First-principles data

Within DFT-PBE, Al8Ni4Y (I4/mmm) is found to have a density of states N(E) averaged over approximately E_F ± 0.4 eV of 0.365 states/eV per atom.
HfZn2SiO6 (R3) was studied in DFT-PBE (remark: doubtful: it includes the strain energy of another functional's geometry), where its formation energy equals -2.31 eV per atom.
MnY2BaO5 (I4/mcm) was studied in PBE+U, where its mean atomic volume equals 14.3 Å^3/atom.
fluorite-type SnO2 was studied in DFT-PBE, where its lowest zone-centre optic mode frequency (negative when imaginary) equals 292.5 cm-1.
CuY (Pm-3m) (at a pressure of 4 GPa) was studied in DFT (LDA), where its density of states N(E) averaged over approximately E_F ± 0.2 eV equals 0.573 states/eV per atom and its mean Fermi speed equals 5.965 10⁵ m/s.
Within SevenNet-0 (machine-learned potential), chalcopyrite-type SnZnP2 (under uniaxial strain of -1.5% in the [001] direction) is found to have a mean atomic volume of 23.2 Å^3/atom.
ordered Zr0.5Ti0.5N (R-3m) was studied in DFT-r2SCAN (remark: doubtful: it includes the strain energy of another functional's geometry), where its formation energy equals -1.92 eV per atom.
IrRuO4 (P2_1/c) was studied in MACE-MPA-0 (machine-learned potential), where its polycrystalline shear modulus in the Voigt-Reuss-Hill approximation equals 118.6 GPa, its E_Hill equals 310.5 GPa, its ν (Hill average) equals 0.309, its polycrystalline longitudinal sound velocity equals 6.619 km s⁻¹, its S-wave velocity of the polycrystalline material equals 3.482 km s⁻¹ and its Θ_D (elastic) equals 536.2 K.
Within DFT-PBEsol, Zn2AuMn3 (Cmmm) (under uniaxial strain of -1.6% in the [001] direction) is found to have a magnetic moment of 1.63 Bohr magnetons per atom.
Bi2InTl (P4/mmm) was studied in SCAN, where its formation energy equals 0.07 eV per atom.
Within PET-OMat-S (machine-learned potential), Y3ScRh4 (Im-3m) is found to have a polycrystalline shear modulus in the Voigt-Reuss-Hill approximation of 47.18 GPa, an E_Hill of 124.1 GPa, a single-crystal elastic constant C11 of 194.7 GPa, a single-crystal elastic constant C12 of 70.57 GPa and a single-crystal elastic constant C44 of 39.24 GPa.
Within SevenNet-l3i5 (machine-learned potential), RuIr (P4/mmm) is found to have a mean atomic volume of 14.3 Å^3/atom.